First-principles data

At the r²SCAN level, P_Se (site 3 of 3) in a sheet of W2MoS3Se3 (16.7% P) (remark: doubtful) shows an E_vac − EF of 5.7 eV.

At the PBE level, the (11-20) surface of MoP (P-6m2) (11.2 Å film) shows an E_vac − EF of 4.7 eV.